We ran r²SCAN on the Cl–Sc complex (Cl_{C}–Sc_{Si}) in 4H-silicon carbide (4H phase, q = -2, C and Si lattice sites with 4 C–Si distances of 1.88–1.90 Å and 4 Si–C distances of 1.88–1.89 Å, respectively) (remark: such values missed their lab check) and found that its initial-state C 1s binding-energy shift from the perfect crystal (one atom 2.6 Å from the defect's centre) is -1.24 eV, its initial-state C 1s binding-energy shift from the perfect crystal (one atom 2.7 Å from the defect's centre, the lower in value of 2 sorts there) is -1.49 eV, its initial-state C 1s binding-energy shift from the perfect crystal (one atom 2.7 Å from the defect's centre, the higher in value of 2 sorts there) is -1.41 eV, its initial-state C 1s binding-energy shift from the perfect crystal (one atom 2.9 Å from the defect's centre) is -0.39 eV, its initial-state C 1s binding-energy shift from the perfect crystal (one atom 3.6 Å from the defect's centre, the lower in value of 2 sorts there) is -0.62 eV and its initial-state C 1s binding-energy shift from the perfect crystal (one atom 3.6 Å from the defect's centre, the higher in value of 2 sorts there) is -0.56 eV.
When Al on C's site next to Si on C's site in C in Fd-3m (charge +1) is calculated with r²SCAN (remark: such values missed their lab check; one k-point can split like atoms by about 0.3 eV), the initial-state C 1s binding-energy shift from the perfect crystal (mean over 3 atoms 3.0 Å from the defect's centre) is 1.89 eV and the initial-state C 1s binding-energy shift from the perfect crystal (mean over 2 atoms 4.0 Å from the defect's centre) is 1.07 eV.